[r2SCAN+rVV10] O dangling bond backed by a single Hf near the interface of amorphous HfO2 deposited on monolayer WS2, 2.0 Å into the amorphous HfO2 from interface 1 (remark: one site in one model; a metastable level in HSE06; the same calculation in HSE06 missed its lab check): transition level above valence band of monolayer WS2 (0/-1) = 0.21 eV